First-principles data

[PBEsol+D3(BJ)] F in I4/m, at 1 GPa: volume = 13 Å³/atom
[r2SCAN] TlNbO4 in Pnc2: volume = 13 Å³/atom
[HSE06] TiAlSb in P4/nmm, #129: volume = 19 Å³/atom
[HSE06] BeZn3S2Se2 in Pm, #6: volume = 20 Å³/atom
[r2SCAN+rVV10] BaB2PbO6 in R-3, #148: volume = 14 Å³/atom
[SevenNet-l3i5 (machine-learned potential)] Al2SeSTe in Cc, #9: volume = 28 Å³/atom
[HSE06+D3(BJ)] Ga2TeS in R3m, #160, at 1 GPa: volume = 24 Å³/atom
[BLYP] AgInSn2 in P4/mmm, #123: volume = 28 Å³/atom